[rigid-ion Morse (force field)] Ca2O10SiSnTi2 (C2, No. 5), +1.5% biaxial strain in the (010) plane: volume = 12.9 Å³ per atom
[PET-MAD-S 1.6+D3(BJ) (machine-learned potential)] Po2SSeZn4 (I-4, No. 82): bulk modulus = 55 GPa
[r²SCAN] TiRu3C2N2 (I4/mmm): calculated band gap = 0.00 eV
[MACE-MPA-0 (machine-learned potential)] ClLiO2 (C2/c, No. 15): bulk modulus = 35 GPa
[r2SCAN+D3(BJ)] BrHTeZr (R3m, No. 160): volume = 21.1 Å³ per atom
[GGA-PBEsol] SeTe2Zn3 (Pmm2, No. 25): hole mass (harmonic mean over directions) = 0.209 m_e, shear modulus (Hill average) = 25.41 GPa, Young's modulus (Hill average) = 65.96 GPa, Poisson's ratio (Hill average) = 0.298, longitudinal speed of sound in a polycrystal = 3.952 km/s
[GGA-PBEsol] Al3CuIr (I4mm, No. 107): density = 8.035 g/cm³, mean distance to the nearest neighbour = 2.575 Å, lattice constant a = 2.909 Å, lattice constant c = 16.45 Å, mean distance from the Ir site to its 12 nearest neighbours = 2.693 Å
[PET-OMat-S (machine-learned potential)] BaCa2FeO5 (Immm, No. 71): shear modulus (Hill average) = 51.14 GPa, Young's modulus (Hill average) = 131.5 GPa, highest zone-centre vibration of the computed cell = 590.9 cm⁻¹, Poisson's ratio (Hill average) = 0.285, longitudinal speed of sound in a polycrystal = 6.038 km/s, transverse speed of sound in a polycrystal = 3.309 km/s
[r2SCAN+D3(BJ)] TiPt2Se4Te2 (P-3m1), +2% uniaxial strain along [11-20] (remark: without LO-TO splitting): top optical phonon = 272 cm⁻¹
[PET-OMat-S (machine-learned potential)] AuCsMgTe2 (Cmme, No. 67): energy of formation = -0.80 eV per atom
[WC] MgRhZr2 (P4mm, No. 99), +0.5% uniaxial strain along [110]: density of states within about 0.2 eV of the Fermi level = 0.521 states/eV per atom, mean Fermi velocity = 3.883 10⁵ m/s
[HSE] Hf5ZrO6 (P-6), +3% shear strain between [1-100] and [0001]: energy relative to the unstrained cell = 5.195 meV/atom, shear stress = 4.442 GPa
[DFT-LDA] HSeTeY (Pm, No. 6): volume = 25.1 Å³ per atom
[SCAN] HfZrMoNi (P4mm): density of states within about 0.2 eV of the Fermi level = 0.835 states/eV per atom, mean Fermi velocity = 3.547 10⁵ m/s
[GGA-PBEsol] CaO6Sc2Zr (R3, No. 146), +2.4% shear strain between [11-20] and [0001]: energy relative to the unstrained cell = 1.578 meV/atom, shear stress = 1.709 GPa
[DFT-LDA] Al4NiPtRh2 (R-3m, No. 166): density of states within about 0.2 eV of the Fermi level = 0.559 states/eV per atom
[DFT-LDA] AlGaY2 (Fm-3m, No. 225): volume = 21.6 Å³ per atom
[AM05] Cd4MgSe2Te3 (R3m, No. 160): mean electron mass = 0.08 electron masses
[HSE] SrCr2Sb2 (P-3m1): net moment = 1.60 μB per atom
[HLE17] AsGa4P2Sb (P-4m2, No. 115): mean electron mass = 0.06 electron masses
[PET-OMat-S (machine-learned potential)] NbMnRuIr (F-43m), +1% biaxial strain in the (111) plane: energy relative to the unstrained cell = 4.173 meV/atom, mean in-plane stress, positive in tension = 4.304 GPa
[vdW-DF-cx] TiPtSi (P63mc): density of states within about 0.2 eV of the Fermi level = 0.337 states/eV per atom
[PET-OMat-S (machine-learned potential)] AlGa2Sb3 (I-4m2, No. 119), +1.2% uniaxial strain along [100]: volume = 30.3 Å³ per atom
[GGA-PBEsol] GaIrRuV (F-43m, No. 216), at 1.5 GPa: density of states within about 0.2 eV of the Fermi level = 0.990 states/eV per atom, mean Fermi velocity = 1.630 10⁵ m/s, spin polarisation near the Fermi level = 75.98 %, largest spin moment on one atom = 0.910 μB
[r²SCAN] WMoN (Imma): density = 13.41 g/cm³, mean distance to the nearest neighbour = 2.116 Å, lattice constant a = 4.186 Å, lattice constant b = 4.245 Å, lattice constant c = 8.191 Å, mean distance from the W site to its 3 nearest neighbours = 2.115 Å
[TASK] GaO8V2Y (I-4, No. 82): hole mass (harmonic mean over directions) = 1.943 m_e
[rVV10] Br7Ca2IPb2 (Cm, No. 8): hole mass (harmonic mean over directions) = 0.703 m_e, shear modulus (Hill average) = 7.97 GPa, Young's modulus (Hill average) = 20.65 GPa, Poisson's ratio (Hill average) = 0.295
[WC] CaFI (P4/nmm): hole mass (harmonic mean over directions) = 0.853 m_e
[PBEsol+DMFT] C40 CrSi2 (P6222), +1.5% uniaxial strain along [11-20]: largest lasting moment of a d shell in the paramagnet = 0.060 μB, largest instantaneous moment of a d shell = 1.808 μB
[HSE12s] calcium bismuthide (P-3m1, No. 164) (remark: doubtful: it relaxed to a cell whose proportions differ from the given one's by over 8%): calculated smallest direct gap = 1.036 eV
[WC] Al3CuRh2 (P3m1, No. 156): volume = 14.0 Å³ per atom
[r²SCAN] GeN3Sr3 (R-3, No. 148): calculated smallest direct gap = 0.761 eV